Computed values

Compound, Space group, Case, Functional, Remark, Result
Ta2NbIn2Se6, R32, -, MACE-MPA-0 (machine-learned potential), without LO-TO splitting, ω_max(Γ) 253 cm^-1
orthorhombic GdTiO3(1 0 0), -, 11.2 Å film, r²SCAN, -, magnetic moment 1.60 Bohr magnetons per atom